Computed values

| Crystal | Symmetry | Case | Theory | Remark | Result |
|---|---|---|---|---|---|
| La3Fe2N3P2 | I4/mmm | (100) surface, 5.6 Å film | HISS | - | calculated electronic band gap 0.00 eV |
| MgCd2SeTe2 | P3m1 | Cl substituting for Te (site 4 of 4), 1 in 12 | r2SCAN | doubtful: the k-mesh, or the interpolation on it, may be too coarse | mean distance between the dopant and its 4 nearest neighbours 2.783 Å; change in average atomic volume -0.216 % |
| BeCdHg$_6$Se$_8$ | P$\bar{4}$2m | neutral Vac$_{\mathrm{Se}}$ defect (next to 1 Cd and 3 Hg), 32-atom supercell | GW (G0W0 from PBEsol) | - | calculated largest gap near E$_F$ 0.696 eV; calculated energy gap between occupied and unoccupied states 0.696 eV |
| Hf$_2$ZrW$_3$N$_6$ | P3 | - | HSE06 | - | mean density of states in a window of roughly ±0.4 eV centred on E$_F$ 0.109 states/eV per atom |